Simulation summary

r²SCAN gives V<sub>3</sub>Ta<sub>2</sub> (Fmmm) (P = 12 GPa) a cell length a of 3.118 angstrom, a lattice parameter b of 4.463 angstrom, a c-axis lattice parameter of 20.74 angstrom, a density of 11.84 g cm⁻³, a mean nearest-neighbour distance of 2.505 angstrom and a smallest first-neighbour distance of tantalum of 2.648 angstrom.